First-principles data

HSE06 predicts that H interstitial near the Si(111) interface with SiO2 (bonded to 2 Si (charge +1) or 1 Si (charge -1), 0.8 Å into Si from interface 1) (remark: one site in one model; its depth differs with its charge; this method missed its lab check) has a trap energy ET − EV for the +1/-1 transition, referenced to the Si valence band of 0.93 eV, a trap level depth Ec − Et for the +1/-1 transition, relative to Ec of silicon of 0.20 eV, a (+1/-1) charge transition level above the VBM of amorphous SiO2 of 4.43 eV and an energy from the +1/-1 transition level up to the amorphous SiO2 CBM of 3.05 eV.